First-principles data

CrBrF6 (space group #4)
functional: r2SCAN+rVV10
magnetization M: 0.00 Bohr magnetons per atom

Sc2FeGa3 (space group P-1)
functional: DFT (r2SCAN)
magnetization M: 0.00 Bohr magnetons per atom

CaHf2Zn9 (space group #166)
functional: DFT (r2SCAN)
magnetization M: 0.12 Bohr magnetons per atom

Cs3AgCu2Cl8 (space group #12)
functional: r2SCAN+U+rVV10
magnetization M: 0.00 Bohr magnetons per atom

Hf4Mn3Cu (space group #47)
functional: DFT (r2SCAN)
magnetization M: 0.71 Bohr magnetons per atom

Sc7Mg2 (space group #162)
functional: DFT (r2SCAN)
magnetization M: 0.36 Bohr magnetons per atom

CoC2O4·2H2O (space group #15)
functional: r2SCAN+U+rVV10
magnetization M: 0.00 Bohr magnetons per atom

HgCo(SCN)4 (space group I-4)
functional: DFT (r2SCAN)
magnetization M: 0.21 Bohr magnetons per atom

RhPt6Zn (space group #123)
functional: DFT (r2SCAN)
magnetization M: 0.33 Bohr magnetons per atom

Ca2PuO6 (space group Pnnm)
functional: DFT (r2SCAN)
magnetization M: 0.00 Bohr magnetons per atom

scheelite-type sodium cerium molybdate (space group #82)
functional: r2SCAN+U
magnetization M: 0.08 Bohr magnetons per atom

PbAc2NiO6 (space group #12)
functional: r2SCAN+U
magnetization M: 0.00 Bohr magnetons per atom

Na2CeVO4 (space group #10)
functional: r2SCAN+U
magnetization M: 0.00 Bohr magnetons per atom

Pu2NI3 (space group C2/m)
functional: r2SCAN+rVV10
magnetization M: 1.67 Bohr magnetons per atom

Fe2Pd8Au (space group #71)
functional: DFT (r2SCAN)
magnetization M: 0.83 Bohr magnetons per atom

Ti6RhBi2 (space group P-62m)
functional: DFT (r2SCAN)
magnetization M: 0.00 Bohr magnetons per atom

CsKUCl6 (space group #163)
functional: r2SCAN+U
magnetization M: 0.22 Bohr magnetons per atom

Y2Cu2Zn (space group #71)
functional: DFT (r2SCAN)
magnetization M: 0.07 Bohr magnetons per atom

Ba2YFeO5 (space group #36)
functional: r2SCAN+U
magnetization M: 0.00 Bohr magnetons per atom

Zr3MnNi8 (space group R3m)
functional: DFT (r2SCAN)
magnetization M: 0.42 Bohr magnetons per atom

CrFe3Pd6 (space group #11)
functional: DFT (r2SCAN)
magnetization M: 1.13 Bohr magnetons per atom

RaMnF4 (space group #36)
functional: r2SCAN+U
magnetization M: 0.00 Bohr magnetons per atom

TiMnGe (space group #189)
functional: DFT (r2SCAN)
magnetization M: 0.86 Bohr magnetons per atom

FeCu3Zn4 (space group #123)
functional: DFT (r2SCAN)
magnetization M: 0.00 Bohr magnetons per atom

Ba6IrO (space group #162)
functional: r2SCAN+rVV10
magnetization M: 0.08 Bohr magnetons per atom

BaMnZnP (space group #129)
functional: r2SCAN+rVV10
magnetization M: 0.00 Bohr magnetons per atom

Ti3Pd4Zn2 (space group C2/m)
functional: DFT (r2SCAN)
magnetization M: 0.00 Bohr magnetons per atom

Tl2Ni2O5 (space group #123)
functional: r2SCAN+U
magnetization M: 0.00 Bohr magnetons per atom

BaEu2I6 (space group #162)
functional: r2SCAN+rVV10
magnetization M: 1.56 Bohr magnetons per atom

FeSb4 (space group #20)
functional: DFT (r2SCAN)
magnetization M: 0.00 Bohr magnetons per atom

Ti4Ni3 (space group #148)
functional: DFT (r2SCAN)
magnetization M: 0.00 Bohr magnetons per atom

ZrTiAs (space group Pnma)
functional: DFT (r2SCAN)
magnetization M: 0.00 Bohr magnetons per atom